Calculated properties

Co7AuIn4 (space group #10) / WC / density of states within about 0.4 eV of the Fermi level: 1.196 states/eV per atom / spin polarisation near the Fermi level: -57.84 % / largest spin moment on one atom: 1.936 μB
HfVO4 (space group #113), +1% (001) biaxial strain / DFT-PBEsol / density of states within about 0.4 eV of the Fermi level: 0.363 states/eV per atom / spin polarisation near the Fermi level: 95.69 % / largest spin moment on one atom: 0.983 μB / energy relative to the unstrained cell: 2.515 meV/atom / mean in-plane stress, positive in tension: 3.774 GPa